Calculated properties

When TiPd2 (I4/mmm) (-1% uniaxial strain along [001]) is calculated with hybrid DFT (HSE06), the density of states within about 0.2 eV of the Fermi level is 0.469 states/eV per atom, the mean Fermi velocity is 3.894 10⁵ m/s, the energy relative to the unstrained cell is 0.635 meV/atom and the uniaxial stress, positive in tension is -1.301 GPa.
We ran hybrid DFT (HSE06) on Cu2Ni (Cmcm, orthorhombic) and found that its density of states within about 0.2 eV of the Fermi level is 0.240 states/eV per atom.
We ran HISS on Co2SiGe2 (P-3m1, trigonal) and found that its density of states within about 0.2 eV of the Fermi level is 0.225 states/eV per atom.
When MoRh3Al2 (P4/mmm, tetragonal) is calculated with hybrid DFT (HSE06), the density of states within about 0.2 eV of the Fermi level is 0.188 states/eV per atom, the shear modulus (Hill average) is 146.1 GPa, the Young's modulus (Hill average) is 366.3 GPa, the elastic constant C11 is 465.5 GPa, the elastic constant C12 is 118.1 GPa and the elastic constant C13 is 166.8 GPa.